Computed values

r²SCAN+rVV10 gives a Cl atom (bonded to Al, and to Hf of the surface) of intact adsorbed AlCl3 on a-HfO2 with OH coverage of 6.7 nm⁻² (areal coverage of 0.84 per square nanometer) (remark: one small patch, and a learned potential made the glass; a bond of the surface opens) a r(Cl-Al) of 2.18 Å, a distance from adsorbate Cl to the bonded surface Hf atom of 3.03 Å and a height above the topmost non-hydrogen atom of the adsorbate-free surface of -0.9 Å.

r²SCAN+rVV10 gives a Cl atom (bonded to Al, and to Al of the surface) of intact adsorbed AlMe2Cl on bare Al(111) (coverage 0.91 per nm²) a r(Cl-Al) of 2.30 Å, a distance from adsorbate Cl to the bonded surface Al atom of 2.43 Å and a height above the topmost non-hydrogen atom of the adsorbate-free surface of 2.7 Å.

r²SCAN+rVV10 predicts that a Cl atom (bonded to Al, and to Al of the surface; one of 2 alike) of intact adsorbed AlCl3 on pristine NiAl (110) facet (areal coverage of 1.08 per square nanometer) has a r(Cl-Al) of 2.25 Å, a distance from adsorbate Cl to the bonded surface Al atom of 2.46 Å and a height above the topmost non-hydrogen atom of the adsorbate-free surface of 2.6 Å.

r²SCAN+rVV10 predicts that a Cl atom (bonded to Al; one of 3 alike) of intact adsorbed AlCl3 on dimerized Si(100) (2×1) fully covered by OH/H pairs, one per dimer, with the OH groups in line along one side of the row (areal coverage of 0.85 per square nanometer) has a r(Cl-Al) of 2.12 Å and a height above the topmost non-hydrogen atom of the adsorbate-free surface of 0.7 Å.

r²SCAN+rVV10 gives a Cl atom (bonded to Al; accepting 2 H bonds from O; one of 2 alike) of intact adsorbed AlMeCl2 on hydroxylated α-Al2O3(0001) (15.3 bridging OH/nm²) (areal coverage of 0.73 per square nanometer) a r(Cl-Al) of 2.17 Å, a shortest H···acceptor distance among hydrogen bonds accepted from O of 2.39 Å and a height above the topmost non-hydrogen atom of the adsorbate-free surface of 2.8 Å.

r²SCAN+rVV10 gives a Cl atom (bonded to Al) of intact adsorbed AlMe2Cl on (101)-oriented α-cristobalite SiO2 with 4.9 × 10¹⁴ surface Si-CH3 groups/cm² (areal coverage of 0.61 per square nanometer) a r(Cl-Al) of 2.15 Å and a height above the topmost non-hydrogen atom of the adsorbate-free surface of 0.9 Å.